According to SevenNet-0 (machine-learned potential), a (1 1 1) slab of cubic Mg2Sn (7.9-Å-thick slab) has a surface energy γ of 0.48 J m-2.

According to GGA-PBE, a (1 0 0) slab of TiPtSi2 (Pmn21) (8.1-Å-thick slab) has a surface energy γ of 1.06 J m-2.

According to GGA-PBE, a (0 1 0) slab of Bi4PO4Cl (C2/m) (3.8-Å-thick slab) (remark: doubtful: it includes the strain energy of another functional's geometry) has a surface energy γ of 0.36 J m-2.

According to r²SCAN, a (1 1 0) slab of bcc Fe (5.9-Å-thick slab) (remark: doubtful: it includes the strain energy of another functional's geometry) has a surface energy γ of 2.42 J m-2. As measured, Fe (Im-3m) has a mean surface energy of 2.1 J/m² (generally measured just below the melting point).